Calculated properties

Calculations on a La antisite on the Sr site in Ruddlesden-Popper Al₂La₂O₇Sr [I4/mmm, No. 139] with r2SCAN with HSE06 band edges (remark: further charges may be stable) yield an E(+1/0) - E_VBM of 4.35 eV and an E_CBM - E(+1/0) of 0.02 eV.
Calculations on Li vacancy in Li2W2O7 [P-1] (site 2i at 0.31 0.24 0.4) with r2SCAN with HSE06 band edges yield an E(0/−1) - E_VBM of 1.38 eV and an E_CBM - E(0/−1) of 3.73 eV.